Calculated properties

Re at the Σ17 (530)[001] STGB in bcc Mo, 0.87 nm² per solute atom / DFT-r2SCAN (remark: only its sign was checked against measurements) / Rice-Wang strengthening energy per solute atom (positive = strengthening, negative = embrittling), solute left at its as-cleaved site 0.51 eV / ΔW_sep (solute at its as-cleaved surface site) 0.09 J m⁻²
gaseous La(iPrCp)2, name: bis(isopropylcyclopentadienyl)lanthanum / B2GP-PLYP-D3(BJ)//ωB97X-D3(BJ) (remark: not checked against measurements; not a one-electron transition, so may not be a spectrum's first strong band) / EA_vert 0.30 eV
regular Al-O bonding site near the all-amorphous interface of HfO2 on Al2O3, 1.3 Å into the amorphous Al2O3 from interface 1, total charge 0, reaction: Al-O + H2 → Al-H + H-O / HISS + transition-state theory with a kT/h prefactor (remark: one path at one site in one model; the bonds that change differ from those named; not checked against measurements) / base-10 logarithm of the zero-point-corrected forward rate in s⁻¹ at 125 °C -4.3 / base-10 logarithm of the zero-point-corrected forward rate in s⁻¹ at 400 °C 2.9 / log10 of the ZPE-corrected reverse rate constant in s⁻¹ at 125 °C 6.1 / log10 of the ZPE-corrected reverse rate constant in s⁻¹ at 400 °C 9.1
free-standing (01-11) film of 6 cation layers cut from hexagonal (P-3m1) La2O3, pristine surface, indexed using lattice parameters 3.9, 3.9 and 6.1 Å / HSE06 on r²SCAN+rVV10 geometries (remark: not checked against measurements; the k-mesh can miss a band edge) / average ionization potential of the two surfaces 5.65 eV / electron affinity averaged over both surfaces 0.98 eV / calculated energy band gap (counting any surface states) 4.7 eV
solid Ti(C7H10FSi)Cl3 (C7H10FSi has SMILES C[Si](C)(F)[c-]1cccc1), molecular crystal, space group P-1, 4 formula units per primitive cell / r²SCAN+rVV10//rev-vdW-DF2 (remark: the same calculation in rev-vdW-DF2 missed its lab check on differences between like compounds) / static-lattice sublimation energy 110.9 kJ/mol / ΔH_sub(298 K) estimated as ΔE_static − 2RT 106.0 kJ/mol
Y-doped, O-deficient tetragonal ZrO2 (P42/nmc) with Y on 6.25% of cation sites and compensating vacancies on 1.56% of O sites, coherent with the (111) plane of the polar phase at -3% biaxial strain, in its own most stable orientation, one SQS supercell (Zr30Y2O63) / r²SCAN+rVV10 (remark: this method missed its lab check; the tetragonal cell is distorted, and is tetragonal only on average) / energy relative to the polar o-phase (Pca2_1) film -43.7 meV per formula unit
a-SiO2 (4.1 OH/nm²), tetrakis(dimethylamido)titanium adsorbed, 1.45 nm² supercell / transition-state theory on rev-vdW-DF2//r²SCAN+rVV10 (remark: not checked against measurements; one patch of a glass that a learned potential made; the slab has a lower form) / molecular desorption activation energy from the local Arrhenius slope at 250 °C 1.07 eV / log10 of the molecular desorption rate constant in s⁻¹ at 150 °C 7.6 / log10 of the molecular desorption rate constant in s⁻¹ at 250 °C 10.0 / log10 of the molecular desorption rate constant in s⁻¹ at 350 °C 11.7 / log10 of the molecular desorption rate constant in s⁻¹ at 450 °C 12.8
lone nickel adatom on suspended monolayer 1H-TaS2 with one oxygen dopant replacing an S atom of the upper face, initial adsorption site, atom arriving from below / rev-vdW-DF2 / Bader charge of Ni 0.16 e / μ_Ni (Hirshfeld) 0.00 μB / net spin magnetization 0 μB / shortest nickel–sulfur distance 2.10 Å / shortest nickel–tantalum distance 2.65 Å
amorphous In2O3 with an amorphous HfO2 overlayer, O atom (bonded to 2 In at 2.09 to 2.10 Å and 1 Hf at 2.16 Å; 4.0 Å from the defect's centre; 1.4 Å into the amorphous In2O3 from the interface) at an O vacancy with added 2 F (charge 0; 0.8 Å into the amorphous In2O3 from the interface) in a stack / HSE06 ΔSCF (remark: atoms' shifts narrowly missed their lab check; one small model of the interface) / ΔE_B(O 1s) relative to the same atom in the defect-free system -0.49 eV
Si-C bond breaking in the Si(OH)3-CH2SiH3 model cluster for SiC or SiCO (etchant: H3PO4, solvent: water), dissociative route in 1 M etchant with 3 extra explicit solvent waters / ωB97M-V/C-PCM//B3LYP-D4 (remark: this method missed its lab check) / relative Gibbs energy of the pre-reactive complex (25 °C, separated reactants as zero) 25.4 kJ/mol / Gibbs free energy of the first intermediate (bond intact) relative to the separated reactants at 25 °C 145.9 kJ/mol / ΔG(separated reactants → intermediate 2) at 25 °C (bond cleavage with no replacement) 124.2 kJ/mol / Gibbs energy of the third intermediate relative to the separated reactants (with the bond broken and nothing in its place, 25 °C) 125.4 kJ/mol / Gibbs free energy of TS4 (Si–O bond formation) relative to the separated reactants at 25 °C 129.4 kJ/mol / free energy of the product complex with respect to the isolated reactants at 25 °C -67.4 kJ/mol
germanium (100)-(2×1) surface with one OH group and one hydrogen atom per dimer and the groups lined up on one side of the row, band of the symmetric Mo-O stretch of O bonded to Mo (one mode per cell) at the reacting site after the step O-H* + MoO2Cl2 → O-MoO2Cl* + HCl, cell area 1.3 nm² / DFT-PBEsol (remark: not checked against measurements; the product may have lower forms) / infrared band strength per cell for out-of-plane polarisation 1.6 km/mol
zinc-blende-type ZnO alloyed with Li and In at cation fractions of 4.17% and 4.17%, respectively, cell and ions relaxed to zero stress, single Zn44Li2In2O48 SQS cell / DFT-PBEsol (remark: not checked against measurements) / a lattice parameter 4.561 Å